Simulation summary

Formula	Case	Functional	Remark	Shortest bond length Si-Ni [Å]	Longest bond length Si-Ni [Å]	Bond length Si-Si [Å]	Bond length Si-Cl (to the adsorbate) [Å]
clean NiSi(010) slab (Miller indices referred to the Pnma cell with b shortest)	surface Si atom (bonded to 4 Ni and Si, and to Cl of the adsorbate; 0.2 Å above the adsorbate-free surface's top heavy atom) beside reacted SiCl2 (split into ClSi (on Ni and Si) and Cl (on Si)), coverage 0.89 per nm²	r²SCAN+rVV10	the thin slab distorts; the surface is metastable, as it has a lower form; other products may be lower	2.24	2.49	2.51	2.09